Calculated properties

With transition-state theory on ωB97M-V//r²SCAN+rVV10, we obtain for the reaction O-H* + Ru(EtCp)(dmpd) → O-Ru(EtCp)* + Hdmpd (Ru(EtCp)(dmpd) = (2,4-dimethylpentadienyl)(ethylcyclopentadienyl)ruthenium) at a full inhibitor layer of trimethoxy(propyl)silane (bound by Si(nPr)(OMe)3 + H* → SiC5H13O2* + CH4O; 2.8 per nm²) on a-SiO₂ slab with 4.1 surface OH per nm² (1.45 nm² cell, gas at 10 Pa) (remark: not checked against measurements; from a constrained structure, not a true saddle; one patch of a glass that a learned potential made; the slab has a lower form; with estimated vibrations) an Arrhenius activation energy at 250 °C, relative to the adsorbed state of 3.77 eV, a log10(k/s⁻¹) from the adsorbed state at 250 °C of -23.0 and a log10 of the probability of reaction per gas-surface collision at 250 °C of -35.8.
Calculations on Si-doped InAs (F-43m, 6.25% of In sites substituted, 1.1×10²¹ cm⁻³) (periodic array of neutral dopants, at the undoped r2SCAN+rVV10 lattice, no spin-orbit coupling) with r2SCAN (remark: the same calculation in HSE06 missed its lab check) yield a calculated shift in band-gap energy when the undoped host is given as many electrons, balanced by a uniform positive background charge of -0.015 eV.